First-principles data

Within BEEF-vdW, AgAu4Ni (space group No. 123) (shear strain of +1.5% between the [100] and [001] directions) is found to have a density of states within about 0.2 eV of the Fermi level of 0.480 states/eV per atom, an energy relative to the unstrained cell of 0.556 meV/atom and a shear stress of 0.688 GPa. tetragonal O3PbTi (space group No. 99) (shear strain of +2.4% between the [100] and [001] directions) was studied in GGA-PBEsol, where its computed smallest direct gap equals 2.231 eV. Zn2Mg2SeTe3 (space group R3m) was studied in r²SCAN, where its static dielectric constant equals 8.7. Within GW (G0W0@r2SCAN), Cu3In3Se8Si (space group No. 81) (lattice fixed to that of Cu3Ga3SiSe8) is found to have a computed band gap of 1.24 eV. Within r2SCAN+D3(BJ), HfS3 (space group No. 11) (-3% [010] uniaxial strain) is found to have a longest distance from Hf to its first shell of neighbours of 2.706 Å and a mean transverse strain of 0.695 %. Li2MnScSe4 (space group No. 10) was studied in M06-SX, where its largest spin moment on one atom equals 4.326 μB. Within r2SCAN0, S2SeZn3 (space group No. 36) is found to have a computed smallest direct gap of 4.170 eV. CsNa2SbSe4 (space group I-42m) was studied in GGA-PBEsol, where its electron effective mass equals 0.72 electron masses. Co3Si (space group No. 194) was studied in GGA-PBEsol, where its lowest optical phonon at the zone centre (negative if imaginary) equals 52.64 cm⁻¹. In2AlGaAs2Sb2 (space group Pm) (+3% biaxial strain in the (001) plane) was studied in GGA-PBEsol, where its volume equals 29.5 Å³ per atom. Within r2SCAN+SOC, AsGa3PSb (space group No. 8) is found to have a formation energy of -0.34 eV per atom. AlInPSb (space group No. 11) was studied in PET-OMat-S (machine-learned potential), where its shear modulus (Hill average) equals 20.43 GPa, its Young's modulus (Hill average) equals 53.80 GPa, its Poisson's ratio (Hill average) equals 0.317, its longitudinal speed of sound in a polycrystal equals 3.829 km/s, its transverse speed of sound in a polycrystal equals 1.983 km/s and its elastic Debye temperature equals 230.6 K. CuGaTa4 (space group No. 97) was studied in MACE-MPA-0 (machine-learned potential), where its volume equals 16.5 Å³ per atom. Within HSE06, HfNb2Si2Zr (space group No. 107) is found to have a formation energy of -0.83 eV per atom. Within HSE06, NSc2 (space group No. 164) (lattice fixed to that of Sc2O) is found to have a computed band gap of 0.00 eV. AgAl3P2Te2 (space group No. 115) (lattice fixed to that of AgAl3As2Te2) was studied in DSH, where its computed smallest direct gap equals 1.892 eV. Within r2SCAN+rVV10, K2ZrBr5I (space group I4mm) is found to have a computed band gap of 2.76 eV. AlGa3N3Sb (space group No. 156) was studied in LAK, where its density of states within about 0.2 eV of the Fermi level equals 0.109 states/eV per atom. Within DSH, CsCdYF6 (space group P312) (on the lattice of RbCdYF6) is found to have a computed band gap of 11.19 eV. PdRuTi4 (space group No. 123) (-1% (001) biaxial strain) was studied in HSE06 (remark: without LO-TO splitting), where its highest zone-center phonon equals 354 cm⁻¹. Au2InSb (space group No. 166) (+2.4% [1-100] uniaxial strain) was studied in optB86b-vdW, where its computed band gap equals 0.00 eV. PPdRu (space group No. 129) (lattice fixed to that of CoPdP) was studied in PBEsol+DMFT, where its largest lasting moment of a d shell in the paramagnet equals 0.139 μB, its largest instantaneous moment of a d shell equals 1.453 μB and its mass enhancement of the quasiparticles equals 1.134. Within r²SCAN, AlGa3Ge2O8 (space group No. 1) is found to have an electron effective mass of 1.32 electron masses. Within GGA-PBEsol, CdHfN2 (space group No. 166) (+1.6% (0001) biaxial strain) is found to have a lowest optical phonon at the zone centre (negative if imaginary) of 61.51 cm⁻¹, a mean electronic relative permittivity of 9.751, a long-wavelength refractive index (mean over directions) of 3.123 and a birefringence (extraordinary less ordinary index) of -0.284. Within r²SCAN, orthorhombic CuGeO3 (space group Pmma) (remark: not the ground state; doubtful: it includes the strain energy of another functional's geometry) is found to have a formation energy of -1.36 eV per atom. Ag2CoInPd (space group No. 156) was studied in GGA-PBEsol, where its bulk modulus equals 113 GPa. Within r2SCAN+SOC, C4NbTaW2 (space group No. 47) is found to have a density of states within about 0.2 eV of the Fermi level of 0.403 states/eV per atom. Within GGA-PBEsol, Mg2MoO8Sc2W (space group No. 12) (at 5 GPa) (remark: not the ground state) is found to have a magnetic moment of 0.00 μB per atom. Within r2SCAN0+SOC, S6SeTeZn8 (space group No. 6) is found to have a volume of 21.0 Å³ per atom. wurtzite BeO (space group No. 186) (-0.75% (11-20) biaxial strain) was studied in r²SCAN, where its lattice constant a equals 2.682 Å, its lattice constant c equals 4.343 Å, its density equals 3.054 g/cm³, its mean distance to the nearest neighbour equals 1.636 Å, its shortest distance from Be to its first shell of neighbours equals 1.636 Å and its longest distance from Be to its first shell of neighbours equals 1.643 Å. When unstrained BeO (P63mc) is measured, the density is 3.03 g/cm³ (293 K). When unstrained BeO (wurtzite, P63mc) is measured, a = 2.69, c = 4.39 Å (293 K). BaPb3Pt (space group No. 107) was studied in LDA (remark: doubtful), where its density of states within about 0.2 eV of the Fermi level equals 0.344 states/eV per atom. Within GGA-PBEsol, CNSiZr (space group No. 160) is found to have a lowest optical phonon at the zone centre (negative if imaginary) of 182.8 cm⁻¹.